{"formula": "HCl attack on a GaF₂(H₂O)-NHGa(OH)₂(H₂O) cluster representing GaN with Ga–N bond rupture in aqueous medium", "case": "3 additional explicit water molecules, 1 M preassociated etchant, incoming ligand binds to the metal first", "xc": "LC-ωPBE-D3(BJ)/SMD//B3LYP-D4", "remark": "this method missed its lab check; includes the metal's uptake of water; the metal may hold too few waters; forms with a further bridge, which can be much lower, were left out", "Gibbs energy of the reactant complex relative to the separated reactants (25 °C) [kJ/mol]": -27.9, "Gibbs energy of the first transition state relative to the separated reactants (Ga-Cl forms, 25 °C) [kJ/mol]": -7.7, "Gibbs energy of the intermediate relative to the separated reactants (with the bond whole and a new group other than water on the metal, 25 °C) [kJ/mol]": -38.0, "Gibbs energy of the second transition state relative to the separated reactants (Ga-N breaks and H transfer, 25 °C) [kJ/mol]": 31.1, "Gibbs energy of the product complex relative to the separated reactants (25 °C) [kJ/mol]": -55.8}